Calculated properties

Mo (Im-3m, no. 229), under negative hydrostatic pressure | DFT-PBEsol (remark: not checked against measurements; in r2SCAN an instability sets in before the peak) | ideal hydrostatic tensile strength (first maximum of the true stress) 46.5 GPa | mean linear engineering strain at peak stress 16 %
RuAl (Pm-3m, no. 221), under negative hydrostatic pressure | DFT-r2SCAN (remark: not checked against measurements; run without spin, though a magnetic state lies lower at the highest stress; in r2SCAN an instability sets in before the peak) | ideal hydrostatic tensile strength (first maximum of the true stress) 36.2 GPa | mean linear engineering strain at peak stress 16 % | σ_ideal/(3B) 0.055